Calculated properties

Sc4Au3Al (space group R-3m, rhombohedral) by r2SCAN => volume-specific absorption cross-section σ_abs/V of a small sphere in H₂O (400–700 nm) 19 μm²/μm³, volume-specific absorption cross-section σ_abs/V of a small sphere in H₂O (700–1350 nm) 8.8 μm²/μm³
Ca2AgZn3Al4 (space group P-4m2, tetragonal) by r2SCAN => volume-specific absorption cross-section σ_abs/V of a small sphere in H₂O (400–700 nm) 17 μm²/μm³, volume-specific absorption cross-section σ_abs/V of a small sphere in H₂O (700–1350 nm) 6.2 μm²/μm³
CaCuZn6 (space group P4/mmm) by r2SCAN => volume-specific absorption cross-section σ_abs/V of a small sphere in H₂O (400–700 nm) 19 μm²/μm³, volume-specific absorption cross-section σ_abs/V of a small sphere in H₂O (700–1350 nm) 1.8 μm²/μm³
YNi4Si (space group Cmmm, orthorhombic) by r2SCAN => volume-specific absorption cross-section σ_abs/V of a small sphere in H₂O (400–700 nm) 22 μm²/μm³, volume-specific absorption cross-section σ_abs/V of a small sphere in H₂O (700–1350 nm) 4.3 μm²/μm³
InGa5 (space group Cmmm) by r2SCAN => volume-specific absorption cross-section σ_abs/V of a small sphere in H₂O (400–700 nm) 2.4 μm²/μm³, volume-specific absorption cross-section σ_abs/V of a small sphere in H₂O (700–1350 nm) 0.80 μm²/μm³
ZrTiCu2Ge4 (space group P4mm) by r2SCAN => volume-specific absorption cross-section σ_abs/V of a small sphere in H₂O (400–700 nm) 12 μm²/μm³, volume-specific absorption cross-section σ_abs/V of a small sphere in H₂O (700–1350 nm) 4.2 μm²/μm³
ThCr2Si2-type PuCo2Si2 by r2SCAN => volume-specific absorption cross-section σ_abs/V of a small sphere in H₂O (400–700 nm) 17 μm²/μm³, volume-specific absorption cross-section σ_abs/V of a small sphere in H₂O (700–1350 nm) 4.0 μm²/μm³
PdAg6Au (space group P-6m2, hexagonal) by r2SCAN => volume-specific absorption cross-section σ_abs/V of a small sphere in H₂O (400–700 nm) 34 μm²/μm³, volume-specific absorption cross-section σ_abs/V of a small sphere in H₂O (700–1350 nm) 2.1 μm²/μm³